According to transition-state theory on ωB97M-V//r2SCAN+rVV10, H2 adsorbed on amorphous HfO2 with 6.7 OH per nm², carrying the product of Ru(tmm)(CO)3 → Ru(tmm)(CO)2* + CO (1.19 nm² supercell, gas pressure 10 Pa) (remark: not checked against measurements; one patch of a glass that a learned potential made) has a log10 of the equilibrium fractional coverage by the intact molecule, ignoring reactions (250 °C) of -7.0.